{"compound": "cubic ZrN", "method": "optB88-vdW", "DOS within ~0.2 eV of E_F [states/eV per atom]": 0.341, "average Fermi velocity [10⁵ m/s]": 10.05}